According to hybrid DFT (HSE06), SrGeN2(001) (No. 14) (5.2 Å thick film) has an average nearest-neighbor distance of 1.943 angstrom, a distance between the top and bottom atomic planes of the slab of 4.228 angstrom and a min. internuclear distance of 1.766 angstrom. At the hybrid DFT (HSE06) level, the (100) surface of RbKSb2S4 (C2) (15.2 Å film) shows an average nearest-neighbor distance of 2.604 angstrom, a distance between the top and bottom atomic planes of the slab of 14.06 angstrom and a min. internuclear distance of 2.394 angstrom. According to DFT (r2SCAN), the (10-10) surface of CaAu2AgAl2 (P-3m1) (7.7 Å film) has an average nearest-neighbor distance of 2.626 angstrom, a distance between the top and bottom atomic planes of the slab of 6.158 angstrom and a min. internuclear distance of 2.479 angstrom. At the DFT-PBEsol level, a (100) film of Ta4Cr (about 7 Å thick ({210} on the underlying cubic axes), with Hf for the outermost Ta) shows an average nearest-neighbor distance of 2.631 angstrom, a thickness excluding van der Waals radii of 6.532 angstrom and a nearest-neighbor distance between a substituted site and the rest of the film of 2.808 angstrom. At the DFT (r2SCAN) level, AuPtCa4(101) (No. 123) (12.1 Å thick film) shows an average nearest-neighbor distance of 3.000 angstrom, a distance between the top and bottom atomic planes of the slab of 10.43 angstrom and a min. internuclear distance of 2.951 angstrom. At the HSE06+D3 level, a two-dimensional crystal of TiHf2S5Se (No. 8) (2-layer stack) shows an average nearest-neighbor distance of 2.487 angstrom, a thickness excluding van der Waals radii of 9.151 angstrom and an average interlayer spacing of 6.102 angstrom. According to hybrid DFT (HSE06), the (110) surface of CsLiSeO4 (F-43m) (11.5 Å film) has an average nearest-neighbor distance of 1.856 angstrom, a distance between the top and bottom atomic planes of the slab of 9.907 angstrom and a min. internuclear distance of 1.614 angstrom. According to hybrid DFT (HSE06), Cd2MgO3(010) (No. 9) (5.2 Å thick film) has an average nearest-neighbor distance of 1.959 angstrom, a distance between the top and bottom atomic planes of the slab of 3.531 angstrom and a min. internuclear distance of 1.872 angstrom. According to DFT (r2SCAN), AlZr6As2(10-10) (No. 189) (6.3 Å thick film) has an average nearest-neighbor distance of 2.757 angstrom, a distance between the top and bottom atomic planes of the slab of 4.605 angstrom and a min. internuclear distance of 2.720 angstrom. At the DFT (r2SCAN) level, Nb2CSb(11-20) (No. 166) (6.5 Å thick film) shows an average nearest-neighbor distance of 2.344 angstrom, a distance between the top and bottom atomic planes of the slab of 5.463 angstrom and a min. internuclear distance of 2.117 angstrom. At the DFT-PBEsol level, Hg2CdTe3(110) (No. 22) (4.5 Å thick film) shows an average nearest-neighbor distance of 2.825 angstrom, a distance between the top and bottom atomic planes of the slab of 4.762 angstrom and a min. internuclear distance of 2.728 angstrom. According to DFT (r2SCAN), Zn2MgSrGe2(11-20) (No. 164) (8.6 Å thick film) has an average nearest-neighbor distance of 2.666 angstrom, a distance between the top and bottom atomic planes of the slab of 6.671 angstrom and a min. internuclear distance of 2.497 angstrom. At the DFT-PBEsol level, the (110) surface of Mn3Co5Ni2 (P4/mmm) (6.9 Å film) (remark: not the ground state) shows an average nearest-neighbor distance of 2.424 angstrom, a distance between the top and bottom atomic planes of the slab of 6.142 angstrom and a min. internuclear distance of 2.383 angstrom. According to DFT (r2SCAN), the (100) surface of Zr2Ni2Sn (P42/mnm) (3.5 Å film) has an average nearest-neighbor distance of 2.529 angstrom, a distance between the top and bottom atomic planes of the slab of 1.953 angstrom and a min. internuclear distance of 2.482 angstrom. At the DFT (r2SCAN) level, PtTi2Si2(100) (No. 127) (6.2 Å thick film) shows an average nearest-neighbor distance of 2.464 angstrom, a distance between the top and bottom atomic planes of the slab of 5.121 angstrom and a min. internuclear distance of 2.356 angstrom. According to DFT-PBEsol, a film with its surfaces parallel to the (110) planes of MnTa (≈13 Å thick, Mn → Fe substitution at the outermost Mn sites) has an average nearest-neighbor distance of 2.563 angstrom, a thickness excluding van der Waals radii of 10.72 angstrom and a nearest-neighbor distance between a substituted site and the rest of the film of 2.461 angstrom. At the DFT-PBEsol level, a film with its surfaces parallel to the (10-10) planes of SnAs (≈10 Å thick, As → Au substitution at the outermost As sites) shows an average nearest-neighbor distance of 2.812 angstrom, a thickness excluding van der Waals radii of 8.607 angstrom and a nearest-neighbor distance between a substituted site and the rest of the film of 2.775 angstrom. According to DFT-PBEsol, FeNb8(001) (No. 69) (6.8 Å thick film) has an average nearest-neighbor distance of 2.693 angstrom, a distance between the top and bottom atomic planes of the slab of 4.460 angstrom and a min. internuclear distance of 2.679 angstrom. At the DFT (r2SCAN) level, Y4SiSe3(100) (No. 139) (11.4 Å thick film) shows an average nearest-neighbor distance of 2.809 angstrom, a distance between the top and bottom atomic planes of the slab of 8.977 angstrom and a min. internuclear distance of 2.711 angstrom. At the DFT (r2SCAN) level, Ir2Mg2Si(100) (No. 127) (9.1 Å thick film) shows an average nearest-neighbor distance of 2.446 angstrom, a distance between the top and bottom atomic planes of the slab of 8.222 angstrom and a min. internuclear distance of 2.220 angstrom. At the DFT (r2SCAN) level, Zn2Ag2Au3(001) (No. 12) (18.9 Å thick film) shows an average nearest-neighbor distance of 2.683 angstrom, a distance between the top and bottom atomic planes of the slab of 17.65 angstrom and a min. internuclear distance of 2.588 angstrom. According to DFT (r2SCAN), FeMoV2(110) (No. 225) (8.3 Å thick film) has an average nearest-neighbor distance of 2.451 angstrom, a distance between the top and bottom atomic planes of the slab of 6.312 angstrom and a min. internuclear distance of 2.372 angstrom. According to DFT-PBEsol, a film with its surfaces parallel to the (0001) planes of Au3Mn (≈9 Å thick, Au → Cu substitution at the outermost Au sites) has an average nearest-neighbor distance of 2.587 angstrom, a thickness excluding van der Waals radii of 6.703 angstrom and a nearest-neighbor distance between a substituted site and the rest of the film of 2.606 angstrom. According to DFT (r2SCAN), CuSr2(101) (No. 139) (11.0 Å thick film) has an average nearest-neighbor distance of 2.886 angstrom, a distance between the top and bottom atomic planes of the slab of 9.317 angstrom and a min. internuclear distance of 2.527 angstrom.